{"formula": "inverse Heusler Mn2CoGe", "sg": "No. 216", "xc": "PBEsol", "remark": "doubtful", "formation energy per atom [eV atom⁻¹]": -0.18}
{"formula": "CoCuNiSi3", "sg": "R3m", "xc": "PBEsol", "formation energy per atom [eV atom⁻¹]": -0.33}
{"formula": "monoclinic Hf4Co2NiPt", "sg": "No. 6", "case": "(1+1) SL", "xc": "r2SCAN", "theoretical bandgap energy [eV]": 0.00}
{"formula": "Zr2Mn2Co2SnPb", "sg": "P-4m2", "case": "1 + 1 superlattice", "xc": "rev-vdW-DF2", "remark": "not the ground state", "D(E) averaged from about 0.4 eV below to about 0.4 eV above EF [states/eV per atom]": 1.185, "spin polarisation in the vicinity of the Fermi level [%]": -51.24, "maximum spin magnetic moment on a single atom [μB]": 2.829}